First-principles data

* Mn3Sc2Si (space group C2, no. 5): r2SCAN volume 16.4 Å³/atom